Q: What does PBE+D3(BJ) give for monoclinic Zr2WMoS8 (Pm, No. 6) (under biaxial strain of +1% in the (001) plane)?
A: The DOS near EF (about ±0.4 eV) is 0.559 states/eV per atom, the strain energy Es is 2.333 meV/atom and the ⟨σ∥⟩ (tension positive) is 2.084 GPa.

Task: estimate the PBEsol result for monoclinic Ta2W2Ge3Si5 (Pm, No. 6).
Answer: DOS near EF (about ±0.4 eV) 0.257 states/eV per atom